| formula | space group | system | functional | remark | result |
|---|---|---|---|---|---|
| 6R-Se2Ta | - | Bi dopant on a Se site (site 1 of 4), 1 out of 16 | rVV10 | doubtful: the cells may differ in a second way, such as a distortion that only some of them made, so their differences needn't come from the stated change | DOS within ~0.4 eV of EF 0.588 states/eV per atom |
| Pt3S4Se4V | Pm | - | r2SCAN meta-GGA | doubtful: it includes the strain energy of another functional's geometry | formation energy per atom -0.5 eV atom⁻¹ |